{"formula": "hexagonal V₃GaC₂", "sg": "P6₃/mmc", "case": "Ga-site Sn, 1-in-8 replacement", "xc": "OFR2", "density of states within about 0.4 eV of the Fermi energy [states/eV per atom]": 0.582}
{"formula": "tetragonal CaPd₄P₂", "sg": "P4₂/mnm", "case": "(0 0 1) facet, slab thickness = 9.2 Å", "xc": "r2SCAN-L", "remark": "doubtful: it includes the strain energy of another functional's geometry", "specific surface energy [J/m^2]": 1.2}
{"formula": "GaAl2P2Sb", "sg": "I-4m2", "case": "(100) surface, 4.0 Å film", "xc": "PET-OMat-S (machine-learned potential)", "specific surface energy [J/m^2]": 0.5}
{"formula": "Pb3Sn2S3Te2", "sg": "Cm", "xc": "HSE06", "theoretical band gap [eV]": 0.4}
{"formula": "trigonal W₂MoSiC₄", "sg": "P3m1", "case": "C-site B (next to 3 Mo and 1 W), 1-in-16 replacement", "xc": "GGA-PBEsol", "density of states within about 0.4 eV of the Fermi energy [states/eV per atom]": 0.459}
{"formula": "rhombohedral V₂Mn₃CoSi₂", "sg": "R3m", "case": "neutral vanadium antisite on the Co site, 32-site supercell", "xc": "r²SCAN", "average displacement of first-nearest-neighbor atoms away from the defect site [angstrom]": 0.009, "maximum host-atom displacement [angstrom]": 0.032}
{"formula": "AlGaTe2", "sg": "Cm", "xc": "r2SCAN+D3(BJ)", "volume [A^3/atom]": 31}
{"formula": "rhombohedral KTiS₂", "sg": "R3m", "xc": "HSE06", "theoretical band gap [eV]": 0.0}
{"formula": "tetragonal CoNi₂Sb", "sg": "P4/mmm", "case": "Sb-site Pb, 1-in-8 replacement", "xc": "r2SCAN+SOC", "density of states within about 0.4 eV of the Fermi energy [states/eV per atom]": 0.871}
{"formula": "trigonal TiTa₃V₈", "sg": "P3m1", "case": "neutral Ta-site vacancy (next to 4 Ta and 12 V), relative to the pure elements, supercell of 36 atoms", "xc": "GGA-PBEsol", "formation energy [eV]": 5.9}
{"formula": "trigonal AuCu₃Sn₂Bi₂", "sg": "P3m1", "xc": "HSE06", "remark": "doubtful: it includes the strain energy of another functional's geometry", "formation enthalpy [eV atom⁻¹]": 0.0}
{"formula": "hexagonal CaYRh₄Sn₂", "sg": "P6̄m2", "case": "(112̄0) facet, slab thickness = 6.7 Å", "xc": "r2SCAN+SOC", "remark": "doubtful: it includes the strain energy of another functional's geometry", "specific surface energy [J/m^2]": 1.3}